First-principles data

Task: estimate the PBEsol result for cadmoselite (cadmium selenide) (under uniaxial strain of +2% in the [0001] direction, other dimensions fixed).
Answer: energy relative to the unstrained structure 2.611 meV/atom and uniaxial stress (tension positive) 1.643 GPa

Task: estimate the optB88-vdW result for Au4SbAs (P4mm, tetragonal) (with the lattice vectors of Cu4SbAs).
Answer: average DOS within approximately ±0.2 eV of the Fermi level 0.318 states/eV per atom

Q: What does r2SCAN give for Mg6PAs3 (R-3m)?
A: The enthalpy of formation is -0.6 eV atom⁻¹.

Task: estimate the PET-MAD-S 1.6 (machine-learned potential) result for MoTaN2 (P-6m2, hexagonal) (remark: without LO-TO splitting).
Answer: highest optical phonon frequency at Γ 654 1/cm

Task: estimate the PBEsol result for GeHf5N8 (Pm, monoclinic).
Answer: computed minimum vertical band gap 1.380 eV

Task: estimate the PBEsol result for PbHg2ZnTe4 (Pmm2) (-0.5% biaxial strain in the (001) plane).
Answer: mean atomic volume 35 Å3/atom

Q: What does PBE give for SnGeO4 (Cmmm, orthorhombic) (+1.5% uniaxial strain parallel to [100])?
A: The min. optical phonon freq. at Γ (imag. as negative) is 126.0 1/cm.

Task: estimate the LDA result for HfZrSi2O8 (I-4m2, tetragonal) (biaxially strained by -1.5% in the (001) plane).
Answer: a-axis length 6.444 Å, lattice parameter c 5.989 Å, theoretical density 6.061 g cm⁻³, average nearest-neighbor distance 1.689 Å, shortest center-to-vertex distance in the Zr coordination polyhedron 2.071 Å and longest Zr bond length in the first coordination shell 2.263 Å

Task: estimate the LDA result for half-Heusler HfPtGe (F-43m).
Answer: CBM effective mass 1.00 m_e

Q: What does PBEsol give for Mo2O3S3 (C2/m) (at 5 GPa)?
A: The mean atomic volume is 18 Å3/atom.

Q: What does PBE give for an atomically thin sheet of CoBr2 (cobalt bromide) (with the lattice vectors of CoCl2)?
A: The WF is 5.5 eV.

Q: What does PBE give for SnSiO4 (Pmn21)?
A: The a-axis length is 2.987 Å, the b lattice parameter is 9.188 Å, the lattice parameter c is 4.475 Å, the theoretical density is 5.700 g cm⁻³, the average nearest-neighbor distance is 1.875 Å and the shortest center-to-vertex distance in the Si coordination polyhedron is 1.784 Å.

Task: estimate the GFN1-xTB (tight binding) result for SnSi3C2Ge2 (Cmm2) (at 2.5 GPa).
Answer: average DOS within approximately ±0.2 eV of the Fermi level 0.260 states/eV per atom

Q: What does PBE give for BiFe2AlO6 (R3, rhombohedral) ((0001) plane strained biaxially by -2.4%, remaining dimensions unchanged) (remark: doubtful)?
A: The computed bandgap energy is 0.6 eV.

Q: What does MACE-MPA-0+D3(BJ) (machine-learned potential) give for ZnSnO2 (Imma, orthorhombic)?
A: The mean atomic volume is 17 Å3/atom.

Task: estimate the PBEsol result for NaSn2AsBr2 (P-6m2).
Answer: C33 75.37 GPa, C44 14.08 GPa, Poisson's ratio (Hill) 0.318, polycrystalline longitudinal elastic wave velocity vl 3.201 km s⁻¹, speed of sound (shear waves, polycrystal) 1.652 km s⁻¹ and Debye temperature ΘD from the average sound velocity 182.4 K